Calculated properties

Compound, System, Method, Remark, Result
clean TiN(100), "RuO4 adsorbed on a full inhibitor layer of butyltrihydroxysilane (bound by Si(nBu)(OH)3 → SiC4H11O3* + ½ H2; 5.6 per nm²), in-plane cell area 1.78 nm², pressure of the gas 10 Pa", transition-state theory on r2SCAN+rVV10, not checked against measurements; with estimated vibrations, "log10 of the equilibrium fractional coverage by the intact molecule, ignoring reactions (250 °C) -6.1"
a-HfO2 (6.7 OH/nm²), "reaction O-H* + Hf(NMe2)4 → O-Hf(NMe2)3* + HNMe2 (Hf(NMe2)4 = tetrakis(dimethylamido)hafnium) at a full inhibitor layer of HCOOH (bound by HCOOH + OH* → CHO2* + H2O; 6.7 per nm²), less one molecule per cell,, lateral cell area: 1.19 nm²", rev-vdW-DF2//r2SCAN+rVV10, "not checked against measurements; a lower path may exist; an unconfirmed saddle; one patch of a glass that a learned potential made; other bonds change too; the inhibitors move aside, over an unknown barrier", transition-state energy (relative to the separated reactants) -0.78 eV; activation barrier (from the adsorbed state) 0.26 eV
bare W(110) surface, "reaction MoO2Br2 → MoO2Br* + Br* at a full inhibitor layer of butanethiol (bound by BuSH → C4H9S* + ½ H2; 6.1 per nm²), lateral cell area: 1.48 nm²", r2SCAN+rVV10, "the inhibitors move aside, over an unknown barrier", Bader charge of the reacting Mo atom at the transition state 1.09 e; Bader charge of the reacting Br atom at the transition state -0.53 e
bare Ru(0001) surface, "reaction [C8H17O3P]H* + RuO4 → [C8H17O3P]ORuO2(OH)* at a full inhibitor layer of octylphosphonic acid (bound by OctPO3H2 → PC8H18O3* + ½ H2; 5.7 per nm²), in-plane cell area 1.57 nm², pressure of the gas 10 Pa", transition-state theory on optB88-vdW//r2SCAN+rVV10, not checked against measurements; with estimated vibrations, Arrhenius activation energy of the reaction from the adsorbed state (250 °C) 1.38 eV; log10 of the rate constant of the reaction from the adsorbed state in s⁻¹ (250 °C) -2.4; log10 of the reverse rate constant in s⁻¹ (250 °C) -3.6; log10 of the reaction probability per collision (250 °C) -9.7
"methylated amorphous SiO2 (a model of SiOCH), with 2.8 Si-CH3 and 1.4 OH per nm², carrying the product of O-H* + Mo(cht)(CO)3 → O-Mo(CO)3(cht·H)*", "reaction Mo(CO)3(cht·H)* + H2 → MoH(CO)3(cht·H)* + H* (with that H on an atom that held the fragment), in-plane cell area 1.45 nm², pressure of the gas 10 Pa", transition-state theory on HSE06-D3(BJ)//r2SCAN+rVV10, not checked against measurements; a higher saddle may lie on the way; one patch of a glass that a learned potential made; the precursor's own reaction is doubtful; the slab may have a lower form; with estimated vibrations, log10 of the rate constant of the reaction from the adsorbed state in s⁻¹ (250 °C) 0.9
bare Cu(111) surface, "(ethylcyclopentadienyl)(pyrrolyl)ruthenium adsorbed on a full inhibitor layer of butanethiol (bound by BuSH → C4H9S* + ½ H2; 6.1 per nm²), less one molecule per cell,, in-plane cell area 1.48 nm², pressure of the gas 10 Pa", transition-state theory on rev-vdW-DF2//r2SCAN+rVV10, not checked against measurements; with estimated vibrations, "log10 of the equilibrium fractional coverage by the intact molecule, ignoring reactions (250 °C) -9.7"